ZrPd2Si2 (space group I4/mmm), (103) surface; r2SCAN meta-GGA; surface energy σ: 1.45 J m-2